DFT results

a Ge dangling bond (backed by two Si and one Ge) with added H near the interface of SiO2 on relaxed Si0.75Ge0.25(001) (1.4 Å from interface 1 on the Si0.75Ge0.25 side) was studied in HSE (remark: one site in one model; a lower structure may be missing; this method missed its lab check), where its binding energy (positive if bound) relative to interstitial H 8.6 Å into the Si0.75Ge0.25 (Fermi level at the VBM of Si0.75Ge0.25) equals 1.63 eV, its binding energy (positive if bound) relative to interstitial H 8.6 Å into the Si0.75Ge0.25 (Fermi level at mid-gap of Si0.75Ge0.25) equals 2.30 eV and its binding energy (positive if bound) relative to interstitial H 8.6 Å into the Si0.75Ge0.25 (Fermi level at the CBM of Si0.75Ge0.25) equals 1.61 eV.